When an interstitially incorporated O₂ molecule in amorphous-phase InGaZnO₄ (at a void-edge site hosting molecular O₂ (S = 1) at q = 0, one O coordinated to Zn at 2.46 Å and the other to no metal) is calculated with HSE06 (relaxed in HSE06) (remark: a learned potential made the glass; not checked against measurements, and a related check on crystals missed; one site in one model), the E_c − ε(2−/0) is 0.81 eV, the E_c − ε(−/0) is 1.29 eV and the E_c − ε(2−/−) is 0.32 eV.